Ca2VO3 in P-3m1, #164 was studied in r²SCAN+U, where its root mean square atomic displacement (Ca, ∥ c, 298 K) equals 0.068 Å, its square root of the mean-square displacement (MSD) of Ca along an axis normal to c at 298 K equals 0.064 Å, its root mean square atomic displacement (V, ∥ c, 298 K) equals 0.062 Å, its square root of the mean-square displacement (MSD) of V along an axis normal to c at 298 K equals 0.062 Å, its root mean square atomic displacement (O, ∥ c, 298 K) equals 0.071 Å and its square root of the mean-square displacement (MSD) of O along an axis normal to c at 298 K equals 0.070 Å. Within DFT-r2SCAN, Ag2MgTiS4 in I-4, #82 is found to have a root mean square atomic displacement (S, ∥ c, 298 K) of 0.144 Å and a square root of the mean-square displacement (MSD) of S along an axis normal to c at 298 K of 0.135 Å. MgPtSc2O6 in R-3 was studied in DFT-r2SCAN, where its root mean square atomic displacement (Mg, ∥ c, 298 K) equals 0.084 Å, its square root of the mean-square displacement (MSD) of Mg along an axis normal to c at 298 K equals 0.065 Å, its root mean square atomic displacement (Pt, ∥ c, 298 K) equals 0.054 Å, its square root of the mean-square displacement (MSD) of Pt along an axis normal to c at 298 K equals 0.050 Å, its root mean square atomic displacement (Sc, ∥ c, 298 K) equals 0.079 Å and its square root of the mean-square displacement (MSD) of Sc along an axis normal to c at 298 K equals 0.062 Å. Within DFT-r2SCAN, RbGdO2 in R-3m is found to have a root mean square atomic displacement (Rb, ∥ c, 298 K) of 0.102 Å, a square root of the mean-square displacement (MSD) of Rb along an axis normal to c at 298 K of 0.113 Å, a root mean square atomic displacement (Gd, ∥ c, 298 K) of 0.080 Å, a square root of the mean-square displacement (MSD) of Gd along an axis normal to c at 298 K of 0.064 Å, a root mean square atomic displacement (O, ∥ c, 298 K) of 0.088 Å and a square root of the mean-square displacement (MSD) of O along an axis normal to c at 298 K of 0.083 Å. Within DFT-r2SCAN, Y3CrS6 in Pnnm, #58 is found to have a root-mean-square displacement of yttrium atoms along a at 298 K of 0.084 Å, a root mean square displacement (RMSD) of Y along the crystallographic b axis at 298 K of 0.083 Å, a root mean square atomic displacement (Y, ∥ c, 298 K) of 0.069 Å, a root-mean-square displacement of chromium atoms along a at 298 K of 0.073 Å, a root mean square displacement (RMSD) of Cr along the crystallographic b axis at 298 K of 0.073 Å and a root mean square atomic displacement (Cr, ∥ c, 298 K) of 0.074 Å. Cu2In2SeS3 in C2, #5 was studied in DFT-r2SCAN, where its root-mean-square displacement of selenium atoms along a at 298 K equals 0.100 Å, its root mean square displacement (RMSD) of Se along the crystallographic b axis at 298 K equals 0.097 Å, its root mean square atomic displacement (Se, ∥ c, 298 K) equals 0.102 Å, its root-mean-square displacement of sulfur atoms along a at 298 K equals 0.101 Å, its root mean square displacement (RMSD) of S along the crystallographic b axis at 298 K equals 0.100 Å and its root mean square atomic displacement (S, ∥ c, 298 K) equals 0.099 Å. Within DFT-r2SCAN, Li3Ca2USe6 in C2/m, #12 is found to have a root-mean-square displacement of lithium atoms along a at 298 K of 0.214 Å, a root mean square displacement (RMSD) of Li along the crystallographic b axis at 298 K of 0.215 Å, a root mean square atomic displacement (Li, ∥ c, 298 K) of 0.189 Å, a root-mean-square displacement of calcium atoms along a at 298 K of 0.100 Å, a root mean square displacement (RMSD) of Ca along the crystallographic b axis at 298 K of 0.100 Å and a root mean square atomic displacement (Ca, ∥ c, 298 K) of 0.125 Å. Within r²SCAN+rVV10, Sr6TeSe3S2 in C2/m, #12 is found to have a root-mean-square displacement of strontium atoms along a at 298 K of 0.098 Å, a root mean square displacement (RMSD) of Sr along the crystallographic b axis at 298 K of 0.097 Å, a root mean square atomic displacement (Sr, ∥ c, 298 K) of 0.098 Å, a root-mean-square displacement of tellurium atoms along a at 298 K of 0.093 Å, a root mean square displacement (RMSD) of Te along the crystallographic b axis at 298 K of 0.092 Å and a root mean square atomic displacement (Te, ∥ c, 298 K) of 0.090 Å. Mn5CrO12 in C2/m, #12 was studied in r²SCAN+U+rVV10, where its root-mean-square displacement of oxygen atoms along a at 298 K equals 0.071 Å, its root mean square displacement (RMSD) of O along the crystallographic b axis at 298 K equals 0.070 Å and its root mean square atomic displacement (O, ∥ c, 298 K) equals 0.088 Å. Ba7CaIr2O12 in R32, #155 was studied in DFT-r2SCAN, where its root mean square atomic displacement (Ba, ∥ c, 298 K) equals 0.085 Å, its square root of the mean-square displacement (MSD) of Ba along an axis normal to c at 298 K equals 0.087 Å, its root mean square atomic displacement (Ca, ∥ c, 298 K) equals 0.075 Å, its square root of the mean-square displacement (MSD) of Ca along an axis normal to c at 298 K equals 0.084 Å, its root mean square atomic displacement (Ir, ∥ c, 298 K) equals 0.060 Å and its square root of the mean-square displacement (MSD) of Ir along an axis normal to c at 298 K equals 0.064 Å. BaGaTeO6 in P-31c, #163 was studied in DFT-r2SCAN, where its root mean square atomic displacement (O, ∥ c, 298 K) equals 0.114 Å and its square root of the mean-square displacement (MSD) of O along an axis normal to c at 298 K equals 0.103 Å. Cs2H6TeO6Cl2 in P2_1/c, #14 was studied in DFT-r2SCAN, where its root-mean-square displacement of oxygen atoms along a at 298 K equals 0.170 Å, its root mean square displacement (RMSD) of O along the crystallographic b axis at 298 K equals 0.164 Å and its root mean square atomic displacement (O, ∥ c, 298 K) equals 0.158 Å.